Computed values

* La3YO6 [No. 148], (21-34) surface plane, LaO-terminated, with LaO and La2Y2O8 beneath: r2SCAN filled surface-state level above Ev 0.47 eV, surface LUMO depth below the bulk conduction band minimum 0.91 eV, isotropic surface stress f (tensile positive) 0.2 N/m
* cubic Y2O3, Ca–Ge complex (Ca_Y–Ge_Y): r2SCAN (remark: some electrons of Ca_Y–Ge_Y(-3) may be the host's own; some electrons of Ge_Y(-2) may be the host's own) Eb for Ca_Y^{-} + Ge_Y^{2-} -> (Ca_Y–Ge_Y)^{3-} (positive = bound) -0.36 eV
* KBi2CuS4 [Cmc21], N on S's site, site 4a at 0 0.27 0.64, in the growth that favours it most: r2SCAN with HSE06 band edges (remark: further charges may be stable) formation energy for EF in the middle of the band gap 3.03 eV
* beta-Ga2O3, Ge–Si complex (Ge_Ga–Si_Ga): HSE06 (remark: at or just beyond a band edge in HSE06) (2+/0) defect level above the top of the valence band 4.22 eV, (2+/0) defect level below the bottom of the conduction band -0.04 eV
* SrSn(PO4)2 [No. 15], H at an interstitial site (H_i): DD-RSH-CAM (+/-) defect level above the top of the valence band 6.02 eV, (+/-) defect level below the bottom of the conduction band 2.37 eV
* SrSi7P10 [P1], O on P's site, site 1a at 0.55 0.16 0.91, in the growth that favours it most: r2SCAN with HSE06 band edges defect formation energy at the valence band maximum (q = +1) -0.18 eV, defect formation energy at the valence band maximum (q = 0) 1.16 eV, defect formation energy at the valence band maximum (q = -1) 3.25 eV
* BaNb0.5Ti0.5O3 [No. 221], substitutionally disordered alloy: r2SCAN V/N 13.3 Å³/atom
* Ca2MgAl2Si3O12 [No. 2], (010) surface plane, terminated by 2 O, with MgAlO2 beneath, from the bulk band edges: HSE06 electron affinity 1.56 eV
* Ba2Ge2Te5 [No. 33], self-trapped electron polaron: r2SCAN+rVV10 (remark: no self-trapped carrier was found) self-trapping energy 0.00 eV
* Zr3SiO8 [No. 121], substitutional Ni impurity at the Zr site (Ni_Zr), site 4d at 0 0.5 0.25, in the growth that favours it most: r2SCAN with HSE06 band edges formation energy for EF in the middle of the band gap 0.52 eV
* Mn2Nb2O7 [No. 12], (021) surface plane, O-terminated, with O beneath, from the bulk band edges: r2SCAN+U ionization potential (IP) 7.08 eV
* Tm2Ni2Sn [No. 127], (110) surface plane, terminated by half a layer of Sn, with Tm beneath: r2SCAN isotropic surface stress f (tensile positive) 1.2 N/m